Calculated properties

Crystal	Symmetry	Theory	CBM effective mass [m₀]
orthorhombic Au1 I2 Rb3	Immm	PBEsol	0.70